Computed values

HSE06@PBE run on cubic perovskite NaGeI3 finished: computed direct band gap = 0.615 eV
DFT (r2SCAN) run on barium lead titanium oxide (BaPbTi2O6) (Amm2, #38) finished: computed VBM–CBM gap = 2.64 eV
r2SCAN+D3(BJ) run on NbGe2Sb (P3m1, #156), on the lattice of VGe2Sb finished: density of states within about 0.4 eV of the Fermi energy = 0.509 states/eV per atom
HSE06@PBE run on rock-salt BaSe finished: computed direct band gap = 3.068 eV; vs experiment: smallest direct gap = 3.66 eV (NaCl structure, 2 K, at X)